DFT results

1. tetragonal Zn2SrGeSi in No. 107: HSE06 (remark: doubtful: it includes the strain energy of another functional's geometry) formation enthalpy -0.35 eV per atom
2. hexagonal CsY2RbS4 in No. 187: WC calculated E_g 2.20 eV
3. rhombohedral BiKSTe in No. 160: HSE06 calculated minimum vertical band gap 2.112 eV
4. Mg3Zn3S2Se4 in Cm, -1% uniaxial strain along [010]: HSE06 calculated minimum vertical band gap 2.979 eV, E_strained − E_unstrained 0.492 meV per atom, σ_uniaxial (tensile > 0) -0.669 GPa
5. SrLaPd2Sb2 in P-3m1: PBEsol cell volume per atom 25.6 A^3/atom
6. tetragonal Ga3AgAs2Se2 in No. 115, (110) in-plane biaxial strain of -1.2%: HSE06 (remark: without LO-TO splitting) highest phonon wavenumber at q = 0 (without LO–TO splitting) 283 cm-1
7. C54 TiSi2 in No. 70: optB88-vdW electronic DOS in a window of about ±0.4 eV centered on the Fermi energy 0.381 states/eV per atom
8. Ca2RhNi2 in Immm: TM electronic DOS in a window of about ±0.2 eV centered on the Fermi energy 0.633 states/eV per atom
9. CaSr3S4 in P4/mmm, +3% biaxial strain in the (100) plane: r2SCAN cell volume per atom 27.7 A^3/atom
10. trigonal SnTaZrSe6 in No. 156: HSE06+D3(BJ) wavenumber of the lowest-lying optical phonon at the Brillouin zone centre (negative if imaginary) 26.13 cm-1
11. monoclinic CdHg2SeTe2 in No. 8: LDA (remark: doubtful: it includes the strain energy of another functional's geometry) formation enthalpy -0.22 eV per atom
12. orthorhombic CoAsS in No. 31: PBEsol wavenumber of the lowest-lying optical phonon at the Brillouin zone centre (negative if imaginary) 156.3 cm-1
13. cubic double perovskite MnSr2TeO6: PET-OMat-S (machine-learned potential) (remark: not the ground state) cell volume per atom 13.5 A^3/atom
14. Mo2O3 in R-3c: r2SCAN unit-cell parameter a 4.644 angstrom, lattice parameter c 16.79 angstrom, ρ 7.621 g cm⁻³, mean distance to the closest neighbouring atom 2.049 angstrom, mean Mo–neighbor distance (6 nearest neighbors) 2.087 angstrom
15. tetragonal Cu5ZnPt2 in No. 139: HSE06 cell volume per atom 13.0 A^3/atom
16. orthorhombic Ga3Sb2N in No. 36: r2SCAN ρ 6.058 g cm⁻³, mean distance to the closest neighbouring atom 2.205 angstrom, unit-cell parameter a 11.88 angstrom, lattice parameter b 6.745 angstrom, lattice parameter c 6.389 angstrom, mean N–neighbor distance (4 nearest neighbors) 2.006 angstrom
17. NaY2AgSe4 in P2/m: HSE06 wavenumber of the lowest-lying optical phonon at the Brillouin zone centre (negative if imaginary) 22.15 cm-1
18. monoclinic C2H3AgClN in No. 11, 6 GPa: r2SCAN+D3(BJ) wavenumber of the lowest-lying optical phonon at the Brillouin zone centre (negative if imaginary) 39.15 cm-1
19. NbIrTiAl in F-43m, on the lattice of NbIrCuAl: HISS calculated E_g 0.00 eV
20. VAgGa in P4/nmm: LDA electronic DOS in a window of about ±0.2 eV centered on the Fermi energy 0.449 states/eV per atom
21. tetragonal Ga2InPAs2 in No. 119: PET-OMat-S (machine-learned potential) Hill-averaged shear modulus G_H 33.68 GPa, isotropic Young's modulus in the Voigt–Reuss–Hill (VRH) scheme 85.01 GPa, second-order elastic constant C11 109.9 GPa, second-order elastic constant C12 23.34 GPa, second-order elastic constant C13 44.51 GPa, second-order elastic constant C33 91.63 GPa
22. TiSiC2 in P-4m2: SCAN+rVV10 cell volume per atom 11.7 A^3/atom
23. trigonal W2InCsO8 in No. 164: optB88-vdW (remark: doubtful) directional harmonic mean hole mass ⟨1/m_h*⟩⁻¹ 3.321 m₀
24. rhombohedral CsClI6 in No. 166: HSE12 calculated minimum vertical band gap 2.418 eV
25. hexagonal Al4Sc3Ge2 in No. 189: SevenNet-l3i5 (machine-learned potential) formation enthalpy -0.59 eV per atom
26. trigonal Zr3S4Te2 in No. 156, (0001) in-plane biaxial strain of -3%: r2SCAN+D3(BJ) unit-cell parameter a 3.650 angstrom, lattice parameter c 18.86 angstrom, ρ 5.015 g cm⁻³, mean distance to the closest neighbouring atom 2.616 angstrom, shortest Te–neighbor distance in the first coordination shell 2.888 angstrom, longest Te bond length in the first coordination shell 2.890 angstrom
27. HfTiZr2S2Se6 in P1: PET-OMat-S+D3(BJ) (machine-learned potential) cell volume per atom 22.9 A^3/atom
28. LaRhSi in P4/nmm: BLYP electronic DOS in a window of about ±0.2 eV centered on the Fermi energy 0.986 states/eV per atom
29. triclinic Sn2InCu3Au3Pd3 in No. 2: r2SCAN electronic DOS in a window of about ±0.4 eV centered on the Fermi energy 0.383 states/eV per atom, mixing energy relative to PdAuCuIn and PdAuCuSn in the Pmmm structure -0.453 meV per atom
30. rhombohedral WS2: DD-RSH-CAM calculated E_g 1.73 eV [lab value: optical gap 2.07 eV (3R)]
31. A15 Nb3Sb: MS1 formation enthalpy -0.38 eV per atom
32. TaMo4W in Amm2: HSE06 formation enthalpy -0.10 eV per atom